PBEsol run on chalcopyrite TlCuS₂ (space group #122), neutral vacant sulfur site, 32-site supercell finished: theoretical gap between the highest occupied and lowest unoccupied levels = 0.000 eV
HSE06 run on In5As4Sb (space group Cm) finished: theoretical gap between the highest occupied and lowest unoccupied levels = 0.091 eV
r2SCAN run on 1T-TiS₂ (space group #164) finished: theoretical gap between the highest occupied and lowest unoccupied levels = 0.141 eV
LDA run on NbOBr₂, antimony-on-niobium substitution in a sheet, 1 in every 8 substituted finished: theoretical gap between the highest occupied and lowest unoccupied levels = 0.303 eV
vdW-DF2 run on Ga₂Ru₃La₅ (space group #199) finished: theoretical gap between the highest occupied and lowest unoccupied levels = 0.000 eV
GAM run on Ga₇InAsSb₇ (space group #160), neutral vacant gallium site (site 2 of 7), 48-site supercell finished: theoretical gap between the highest occupied and lowest unoccupied levels = 0.000 eV
vdW-DF2 run on In₅AgS₄Se₄ (space group #111), phosphorus-on-selenium substitution, 1 in every 8 substituted finished: theoretical gap between the highest occupied and lowest unoccupied levels = 0.000 eV
PBEsol+D3 run on GaIn₂BAs₄ (space group #25), carbon-on-arsenic substitution (next to 2 B), 1 in every 16 substituted finished: theoretical gap between the highest occupied and lowest unoccupied levels = 0.000 eV